DFT results

1. Ni2CoFe3 (space group #12), (0 1 0) surface plane, 3.6-Å-thick slab: DFT (PBE) calculated bandgap 0.00 eV
2. Sn2TlHf4 (space group #65): DFT-LDA electronic density of states near the Fermi level (within about 0.4 eV) 0.542 states/eV per atom
3. PdCo3 (space group #44): DFT (PBEsol) electronic density of states near the Fermi level (within about 0.2 eV) 0.906 states/eV per atom, average electron speed at the Fermi level 3.299 10⁵ m/s, spin polarization near the Fermi level -69.06 %, largest local spin magnetic moment μ_spin 1.742 μB
4. TiN (titanium mononitride): DFT (PBE) electronic density of states near the Fermi level (within about 0.4 eV) 0.412 states/eV per atom
5. fluorite-type CuAl2 (space group #225), Co on the Cu site, Co doping level: 25%: DFT (PBE) electronic density of states near the Fermi level (within about 0.4 eV) 0.386 states/eV per atom
6. 3R-MoTe2 (space group R3m), sheet, 1 layer: r2SCAN meta-GGA ionization energy 5.00 eV [expt.: MoTe2 (P63/mmc): ionisation energy = 4.9 eV ((0001) face, photoemission)]
7. Sb2Se2Te (space group #160), sheet, 1L: DFT-LDA (remark: doubtful: it includes the strain energy of another functional's geometry) formation energy from the elements -0.15 eV atom⁻¹
8. low quartz (silicon dioxide): PBEsol+D3 calculated bandgap 5.82 eV [expt.: band gap = 9.0 eV (quartz, approximate)]
9. CuBa (space group #194): DFT-LDA electronic density of states near the Fermi level (within about 0.2 eV) 0.579 states/eV per atom
10. PdAs2 (palladium diarsenide) (space group #139): rev-vdW-DF2 electronic density of states near the Fermi level (within about 0.2 eV) 0.411 states/eV per atom, average electron speed at the Fermi level 7.905 10⁵ m/s
11. Cu3AlIn2O6 (space group C2/m), (010) surface, 14.2 Å film: DFT (PBE) electron affinity (EA) 3.66 eV
12. Mo2WTa2 (space group #12), (1 0 0) surface plane, 6.5-Å-thick slab: DFT (PBEsol) (remark: doubtful: it includes the strain energy of another functional's geometry) E_surf 3.56 J/m²